Computed values

## V4Fe4Bi3Sb (vanadium iron bismuth antimonide) (P-43m)
DFT-r2SCAN results
transverse wave speed cT in a polycrystalline solid: 2.039 km/s
Debye temperature from elastic constants: 268.1 K

## Cd2As3P (C2)
PET-OMat-S+D3(BJ) (machine-learned potential) results
transverse wave speed cT in a polycrystalline solid: 1.836 km/s
Debye temperature from elastic constants: 211.5 K

## GaAlAsP (I212121)
DFT-PBE results
transverse wave speed cT in a polycrystalline solid: 3.424 km/s
Debye temperature from elastic constants: 402.4 K

## InAl3P2O10 (P1)
SevenNet-l3i5+D3(BJ) (machine-learned potential) results
transverse wave speed cT in a polycrystalline solid: 4.086 km/s
Debye temperature from elastic constants: 616.6 K